Simulation summary

compound, space group, method, inverse range of the screening [Å⁻¹]
strontium bismuth tantalum oxide Sr2BiTaO6, P21/c, a fit to the RPA's screening (on r²SCAN's bands), 1.35
bismuth indium telluride BiInTe3, R3m, a fit to the RPA's screening (on r²SCAN's bands), 1.16
digallium trisulfide (Ga2S3), Imm2, a fit to the RPA's screening (on r²SCAN's bands), 1.25
stannous sulfide (SnS), P21/m, a fit to the RPA's screening (on r²SCAN's bands), 1.24
sodium sulfhydrate (NaSH), R3m, a fit to the RPA's screening (on r²SCAN's bands), 1.19
lithium thorium arsenide Li2ThAs2, P-3m1, a fit to the RPA's screening (on r²SCAN's bands), 1.22
ZnTe, F-43m, a fit to the RPA's screening (on r²SCAN's bands), 1.17
Sn3S2Br2, C2/m, a fit to the RPA's screening (on r²SCAN's bands), 1.17